Q: What does r2SCAN on r2SCAN+rVV10 geometries give for a surface Hf atom (bonded to 7 O; 1.8 Å below the adsorbate-free surface's top heavy atom) beside reacted HCOOH (split into CHO2 (on Hf) and H (on O)) on hydroxylated monoclinic HfO2(-111), with 2.3 terminal OH and 2.3 bridging OH per nm² (coverage 0.76 per nm²) (remark: other products may be lower)?
A: The initial-state Bader charge of Hf (no core hole) is 2.67 e and the Bader atomic charge q(Hf) in the core-hole final state, hole charge counted is 2.81 e.